compound	symmetry	system	theory	remark	result
Hf₅S₈Se₂	C2/m	-	r2SCAN+D3(BJ)	-	a-axis lattice constant 22.50 angstrom; b lattice parameter 3.655 angstrom; cell length c 8.661 angstrom; mass density 6.293 g cm⁻³; average nearest-neighbor distance ⟨dNN⟩ 2.549 angstrom; angle β between the conventional lattice vectors a and c 104.4 °
NiCuAl₂ intermetallic	Fm3̄m	(110)-oriented surface, 10.3 Å thin film	HSE06	doubtful: it includes the strain energy of another functional's geometry	surface energy σ 1.4 J/m2
In₄P₃As	Pm	Si-on-In substitution (site 1 of 8), on 1 of 16 sublattice sites	r²SCAN	doubtful: the moment doesn't fit the electron count, so bands are partly filled on this k-mesh	calculated widest gap in the density of states around EF 0.553 eV; calculated energy of the lowest unoccupied state relative to the highest occupied state 0.000 eV
Ba2IrNiZn6	R-3m	(11-20) surface, 6.6 Å film	r2SCAN+rVV10	-	work function φ 3.4 eV
Ta₄Ir₅Zn intermetallic	P4/mmm	-	r²SCAN	-	a-axis lattice constant 2.901 angstrom; cell length c 18.33 angstrom
CuGeP₂	I4̄2d	-	r²SCAN	-	mean atomic volume 19 Å3/atom
TiRh₇ intermetallic	Fm3̄m	Zr-on-Ti substitution, on 1 of 4 sublattice sites	r²SCAN	-	electronic DOS in a window of about ±0.4 eV centered on the Fermi energy 0.959 states/eV per atom
cesium scandium sulfide (CsScS₂)	R3m	(112̄0)-oriented surface, 5.7 Å thin film	r2SCAN+rVV10+SOC	-	conduction band minimum below the vacuum level 2.2 eV
Pb₂CdS₂Se	I4/mmm	-	r²SCAN	-	electronic DOS in a window of about ±0.4 eV centered on the Fermi energy 0.051 states/eV per atom
CrRh₂Ni₅ intermetallic	Pbam	neutral vacancy on the Ni sublattice (site 3 of 3), periodic cell with 32 atoms	rVV10	-	electronic DOS in a window of about ±0.4 eV centered on the Fermi energy 1.519 states/eV per atom; DOS spin polarization near EF -19.05 %; maximum local spin moment 1.165 Bohr magnetons
Ir₈Rh intermetallic	I4/mmm	(100)-oriented surface, 8.1 Å thin film	HSE06	-	electronic DOS in a window of about ±0.2 eV centered on the Fermi energy 0.897 states/eV per atom
manganese cobalt telluride (Mn₃Co₂Te₆)	R3̄	-	r²SCAN	doubtful: the reference from which the result counts may be unsound	E_mix (ref. Co₅Te₆ and Mn₅Te₆, both R3̄) -18.08 meV atom⁻¹
scandium silver telluride (ScAgTe₂)	P3̄m1	-	HSE06	-	calculated direct gap Eg,dir 1.719 eV
SrCaNI	P6₃mc	neutral vacancy on the N sublattice, 32-atom supercell, referenced to the pure elements	PBEsol	doubtful	defect formation enthalpy ΔHf 3.1 eV
AsP₃	-	Te-on-As substitution in a sheet, on 1 of 12 sublattice sites	r²SCAN	-	substitution energy E_sub 1.3 eV
ZrBr₂Cl	Amm2	neutral vacancy on the Cl sublattice, 32-atom supercell, referenced to the pure elements	SCAN+rVV10	doubtful: it includes the strain energy of another functional's geometry	defect formation enthalpy ΔHf 4.5 eV
RhPt₃In intermetallic	Cmcm	(001)-oriented surface, 3.9 Å thin film	r2SCAN+D3(BJ)-ATM	-	calculated electronic band gap 0.0 eV
magnesium lead sulfide (MgPb₆S₇)	P1̄	neutral interstitial Li, 28-atom supercell, referenced to the pure elements	PBEsol	-	defect formation enthalpy ΔHf -0.2 eV
barium titanium oxide (Ba₂TiO₄)	P2₁/c	-	r²SCAN	-	calculated widest gap in the density of states around EF 4.825 eV; calculated energy of the lowest unoccupied state relative to the highest occupied state 4.825 eV
La2CrO6	C2/c	(001) surface, 4.0 Å film	r2SCAN+rVV10	-	conduction band minimum below the vacuum level 2.8 eV
CsCuCdSe2	C2/m	neutral Cs vacancy, 30-atom cell, from the pure elements	r²SCAN	-	defect formation enthalpy ΔHf 3.3 eV
In₃GaTe₃Se	Cm	I-on-Te substitution (site 2 of 2), 16.7% I substitution	PBEsol	-	calculated energy of the lowest unoccupied state relative to the highest occupied state 0.000 eV
SrLaAu3	Cmcm	(001) surface, 6.9 Å film	PBEsol	-	electronic DOS in a window of about ±0.2 eV centered on the Fermi energy 0.776 states/eV per atom
BaSr₄Ca₈ intermetallic	C2/m	(100)-oriented surface, 6.3 Å thin film	r²SCAN	-	work function φ 2.7 eV
silver tin selenide (Ag₂SnSe₃)	Fdd2	neutral vacancy on the Ag sublattice (site 3 of 3), 24-atom supercell, referenced to the pure elements	PET-OMat-S (machine-learned potential)	-	defect formation enthalpy ΔHf 0.7 eV
fluorite-type PtSn₂	-	Y-on-Pt substitution, on 1 of 8 sublattice sites	EV93	-	electronic DOS in a window of about ±0.4 eV centered on the Fermi energy 0.389 states/eV per atom
zirconium iron phosphide (ZrFe₄P₂)	P4₂/mnm	As-on-P substitution, on 1 of 8 sublattice sites	PBEsol	-	electronic DOS in a window of about ±0.4 eV centered on the Fermi energy 1.030 states/eV per atom; DOS spin polarization near EF 0.29 %; net spin magnetic moment per cell 14.7 Bohr magnetons; maximum local spin moment 1.119 Bohr magnetons
V4WIr5	P4/mmm	-	HISS	-	calculated electronic band gap 0.0 eV
lithium strontium niobium oxide (Li₃SrNb₄O₁₂)	Im3̄	-	HISS	-	electronic DOS in a window of about ±0.4 eV centered on the Fermi energy 0.131 states/eV per atom
ScHfZr2	P4/mmm	Ta substituting for Hf, 1 in 8	PBEsol	-	substitution energy E_sub 0.5 eV
orthorhombic PtSi	Pnma	Mg substituting for Pt, 1 in 16	PBEsol	-	electronic DOS in a window of about ±0.4 eV centered on the Fermi energy 0.262 states/eV per atom
potassium lithium bromide (K₂Li₃Br₅)	C2/m	(010)-oriented surface, 6.3 Å thin film	HSE06	-	surface energy σ 0.2 J/m2